Calculated properties

r2SCAN run on C5Si3 [#38] finished: DOS within ~0.2 eV of EF = 0.034 states/eV per atom
r2SCAN run on Y3Pt2NiGa3 [#189] (remark: doubtful) finished: DOS within ~0.2 eV of EF = 0.691 states/eV per atom
HSE06 run on Au7Zn [#225] finished: DOS within ~0.2 eV of EF = 0.257 states/eV per atom
HSE12s run on Y2TeSe [R3m], -0.75% uniaxial strain along [11-20] finished: DOS within ~0.2 eV of EF = 0.119 states/eV per atom, energy relative to the unstrained structure = 0.423 meV per atom, tension-positive uniaxial stress = -0.692 GPa
PBEsol run on TaPtS3Se [#156] finished: DOS within ~0.2 eV of EF = 0.356 states/eV per atom
PBEsol run on SnCdSeTe [Pm], on the lattice of SnGeSeTe finished: DOS within ~0.2 eV of EF = 0.231 states/eV per atom, avg. Fermi velocity vF = 6.096 10⁵ m/s
r2SCAN run on TiAlSi [#189] finished: DOS within ~0.2 eV of EF = 0.778 states/eV per atom
PBEsol+D3(BJ) run on Ca3Mg [#221] finished: DOS within ~0.2 eV of EF = 1.227 states/eV per atom
PBEsol run on TiMo5CuAg [#25] finished: DOS within ~0.2 eV of EF = 1.105 states/eV per atom, Voigt–Reuss–Hill shear modulus = 78.13 GPa, Young's modulus (Voigt–Reuss–Hill average) = 209.6 GPa, Poisson's ratio from the Hill-averaged bulk and shear moduli = 0.341, longitudinal sound velocity vl (polycrystalline) = 5.789 km s⁻¹, isotropic aggregate VS = 2.842 km s⁻¹
PBEsol run on vanadium diphosphide (VP2) [#12] finished: DOS within ~0.2 eV of EF = 0.171 states/eV per atom
PBEsol run on MoRu [#221] finished: DOS within ~0.2 eV of EF = 2.103 states/eV per atom, avg. Fermi velocity vF = 3.339 10⁵ m/s, spin polarization near the Fermi level = 7.55 %, maximum local spin moment = 0.143 μB
HISS+SOC run on TiTaWAl [P4mm] finished: DOS within ~0.2 eV of EF = 0.356 states/eV per atom, avg. Fermi velocity vF = 4.052 10⁵ m/s
r2SCAN run on Sr2PdCuN [#123] finished: DOS within ~0.2 eV of EF = 0.196 states/eV per atom
LDA run on In3AlSe6 [R3], +1.5% biaxial strain in the (0001) plane, other dimensions held finished: DOS within ~0.2 eV of EF = 0.146 states/eV per atom
HISS run on SrTi2C2 [#139], using the SrMn2C2 cell parameters finished: DOS within ~0.2 eV of EF = 0.280 states/eV per atom
r2SCAN+SOC run on LaAg4In2 [I4/mmm] finished: DOS within ~0.2 eV of EF = 0.369 states/eV per atom